Computed values

Task: estimate the ωB97M-V//ωB97X-D3(BJ) result for the gas-phase dissociation SnMe3(NSi2H6)⁻ → SnMe3 + NSi2H6⁻ (remark: not checked against measurements; the ion is at best metastable).
Answer: dissociation energy at 0 K 0.78 eV

Task: estimate the ωB97M-V//ωB97X-D3(BJ) result for the gas-phase dissociation CF3OCHF2⁻ (in loosely held pieces) → CF3O + CHF2⁻ (parent molecule: difluoromethyl trifluoromethyl ether) (remark: not checked against measurements).
Answer: dissociation energy at 0 K 4.19 eV